Computed values

DFT (PBEsol) gives Ni5Fe (P4/mmm) ((001) biaxial strain, ε∥ = +3%, ε⊥ = 0) an electronic density of states near the Fermi level (within about 0.2 eV) of 1.335 states/eV per atom, a DOS spin polarization near EF of -73.38 %, a maximum local spin moment of 2.699 μ_B, a strain-induced change in total energy of 26.58 meV per atom and a mean in-plane normal stress in the tension-positive convention of 12.54 GPa.

revTPSS gives TiZrGeSi3 (C2) an electronic density of states near the Fermi level (within about 0.2 eV) of 0.359 states/eV per atom.

DFT-LDA gives Re5Ta4Ti (P4/mmm) an electronic density of states near the Fermi level (within about 0.2 eV) of 0.493 states/eV per atom.

Measurements on unstrained Fe (bcc, Im-3m) find an ordered moment of 2.2 μB (for Fe, 0 K, neutron diffraction). OFR2 gives α-Fe ((110) biaxial strain, ε∥ = +3%, ε⊥ = 0) an electronic density of states near the Fermi level (within about 0.2 eV) of 0.986 states/eV per atom, a mean magnitude of the group velocity on the Fermi surface of 3.765 10⁵ m/s, a DOS spin polarization near EF of 34.18 %, a maximum local spin moment of 2.279 μ_B, a strain-induced change in total energy of 23.93 meV per atom and a mean in-plane normal stress in the tension-positive convention of 12.07 GPa.

OFR2 gives Al3Ti4 (P6/mmm) (uniaxial strain ε = -1% along [11-20]) an electronic density of states near the Fermi level (within about 0.2 eV) of 0.556 states/eV per atom.

r2SCAN meta-GGA predicts that PbCo2Mn4Si (P-4m2) has an electronic density of states near the Fermi level (within about 0.2 eV) of 0.795 states/eV per atom, a DOS spin polarization near EF of -44.39 % and a maximum local spin moment of 3.315 μ_B.

AM05 gives Ti2AlC MAX phase (P63/mmc) (+4.5% biaxial strain in the (10-10) plane) an electronic density of states near the Fermi level (within about 0.2 eV) of 0.379 states/eV per atom.

BEEF-vdW predicts that Pd2HfTe3Se3 (P3m1) (with the lattice vectors of PtPd2Te3Se3) has an electronic density of states near the Fermi level (within about 0.2 eV) of 0.507 states/eV per atom.

DFT-LDA gives PdPtFe6 (Fm-3m) an electronic density of states near the Fermi level (within about 0.2 eV) of 1.583 states/eV per atom, a DOS spin polarization near EF of -6.80 % and a maximum local spin moment of 2.424 μ_B.

DFT (PBEsol) gives SnCoMn2 (F-43m) (external pressure of 10 GPa) (remark: doubtful) an electronic density of states near the Fermi level (within about 0.2 eV) of 0.988 states/eV per atom, a mean magnitude of the group velocity on the Fermi surface of 1.038 10⁵ m/s, a DOS spin polarization near EF of 94.11 % and a maximum local spin moment of 2.695 μ_B.

OFR2 gives PtTlSe (C2/m) an electronic density of states near the Fermi level (within about 0.2 eV) of 0.152 states/eV per atom.

r2SCAN+rVV10 predicts that WFeS2Se2 (C2/m) has an electronic density of states near the Fermi level (within about 0.2 eV) of 0.496 states/eV per atom, a DOS spin polarization near EF of -0.58 % and a maximum local spin moment of 3.063 μ_B.

r2SCAN meta-GGA predicts that RuMoNb2 (P4/mmm) (with the lattice vectors of Nb2MoCo) has an electronic density of states near the Fermi level (within about 0.2 eV) of 0.418 states/eV per atom.

vdW-DF3-opt2 predicts that ScPd5Al4 (P4/mmm) has an electronic density of states near the Fermi level (within about 0.2 eV) of 0.428 states/eV per atom.

r2SCAN meta-GGA gives Al4V2Y (I4/mmm) (with the lattice vectors of YTi2Al4) an electronic density of states near the Fermi level (within about 0.2 eV) of 0.583 states/eV per atom.

DFT (PBEsol) predicts that Al4Ni3Ru2W (P4mm) (uniaxial strain ε = +2% along [110]) has an electronic density of states near the Fermi level (within about 0.2 eV) of 0.625 states/eV per atom and a σ_uniaxial (tensile > 0) of 4.975 GPa.

HSE06 hybrid DFT predicts that CaTeSe2 (P4mm) (remark: doubtful: the k-mesh, or the interpolation on it, may be too coarse) has an electronic density of states near the Fermi level (within about 0.2 eV) of 0.078 states/eV per atom.

r2SCAN meta-GGA predicts that CoRu3WTi3 (P4mm) has an electronic density of states near the Fermi level (within about 0.2 eV) of 0.375 states/eV per atom, a DOS spin polarization near EF of 15.52 %, a maximum local spin moment of 1.753 μ_B and an orbital magnetic moment μL of the most magnetic species of 0.082 μ_B.

r2SCAN meta-GGA gives ordered LuW0.5Mo0.5 (P4mm) (biaxially strained by -3% in the (100) plane) an electronic density of states near the Fermi level (within about 0.2 eV) of 0.738 states/eV per atom, a mean magnitude of the group velocity on the Fermi surface of 3.674 10⁵ m/s and a mean in-plane normal stress in the tension-positive convention of -6.737 GPa.

AM05+SOC gives B2 AlIr an electronic density of states near the Fermi level (within about 0.2 eV) of 0.278 states/eV per atom and a mean magnitude of the group velocity on the Fermi surface of 4.193 10⁵ m/s.

DFT (PBEsol) gives rock-salt TaC (Fm-3m) (biaxially strained by -0.8% in the (001) plane) an electronic density of states near the Fermi level (within about 0.2 eV) of 0.301 states/eV per atom, a mean magnitude of the group velocity on the Fermi surface of 9.871 10⁵ m/s, a strain-induced change in total energy of 4.109 meV per atom and a mean in-plane normal stress in the tension-positive convention of -7.576 GPa.

DFT (PBEsol) predicts that Nb2NiPt (P2/m) (+1.5% biaxial strain in the (001) plane, other dimensions held) has an electronic density of states near the Fermi level (within about 0.2 eV) of 0.987 states/eV per atom, a strain-induced change in total energy of 9.959 meV per atom and a mean in-plane normal stress in the tension-positive convention of 7.362 GPa.

DFT (PBEsol) predicts that In3Au2Ni (P3m1) has an electronic density of states near the Fermi level (within about 0.2 eV) of 0.402 states/eV per atom.

HSE06 hybrid DFT gives Y5AsSe4 (Immm) (with the lattice vectors of Sc5AsSe4) an electronic density of states near the Fermi level (within about 0.2 eV) of 0.317 states/eV per atom.

DFT (PBEsol) predicts that a two-dimensional crystal of ordered TiS0.5Se1.5 has an electronic density of states near the Fermi level (within about 0.2 eV) of 0.280 states/eV per atom.

HSE06 hybrid DFT gives ZrHf5S3 (R3) an electronic density of states near the Fermi level (within about 0.2 eV) of 0.220 states/eV per atom.

AM05 gives Cu6NiNb2Ti (P4mm) an electronic density of states near the Fermi level (within about 0.2 eV) of 0.823 states/eV per atom.

r2SCAN meta-GGA predicts that Zn3Pt4Ag (I4/mmm) has an electronic density of states near the Fermi level (within about 0.2 eV) of 0.253 states/eV per atom.

AM05 gives Pd3LaB (Pm-3m) an electronic density of states near the Fermi level (within about 0.2 eV) of 0.858 states/eV per atom.

OFR2 predicts that Al2GaScAs4 (C2/m) has an electronic density of states near the Fermi level (within about 0.2 eV) of 0.315 states/eV per atom.

optB88-vdW predicts that PtRh6 (C2/m) (uniaxial strain ε = +1.6% along [010]) has an electronic density of states near the Fermi level (within about 0.2 eV) of 1.449 states/eV per atom.

r2SCAN meta-GGA gives Pb2TiLiO6 (R3) (uniaxial strain ε = -1.5% along [1-100]) an electronic density of states near the Fermi level (within about 0.2 eV) of 0.273 states/eV per atom, a strain-induced change in total energy of 1.458 meV per atom and a σ_uniaxial (tensile > 0) of -2.275 GPa.